Simulation summary

We ran SevenNet-l3i5 (machine-learned potential) on Li2SbNbS6 (space group R-3) and found that its shear modulus (Hill average) is 16.88 GPa, its Young's modulus (Hill average) is 43.47 GPa, its elastic constant C11 is 53.87 GPa, its elastic constant C12 is 18.56 GPa, its elastic constant C13 is 26.43 GPa and its elastic constant C33 is 58.42 GPa.
When Bi3Sb (space group Pm) is calculated with LDA, the shear modulus (Hill average) is 20.52 GPa, the Young's modulus (Hill average) is 52.75 GPa, the Poisson's ratio (Hill average) is 0.285, the longitudinal speed of sound in a polycrystal is 2.696 km/s, the transverse speed of sound in a polycrystal is 1.478 km/s and the elastic Debye temperature is 152.8 K.
When Ge3Si3N8 (space group C2) is calculated with PET-OMat-S (machine-learned potential), the shear modulus (Hill average) is 127.4 GPa, the Young's modulus (Hill average) is 319.2 GPa, the Poisson's ratio (Hill average) is 0.253, the Vickers hardness (empirical estimate) is 19.23 GPa, the longitudinal speed of sound in a polycrystal is 9.150 km/s and the transverse speed of sound in a polycrystal is 5.260 km/s.
We ran SevenNet-0 (machine-learned potential) on BiRuO3 (space group R3c) (remark: doubtful: it relaxed to a cell whose proportions differ from the given one's by over 8%) and found that its shear modulus (Hill average) is 26.53 GPa, its Young's modulus (Hill average) is 73.92 GPa, its elastic constant C11 is 179.2 GPa, its elastic constant C12 is 134.5 GPa, its elastic constant C13 is 94.52 GPa and its elastic constant C33 is 110.4 GPa.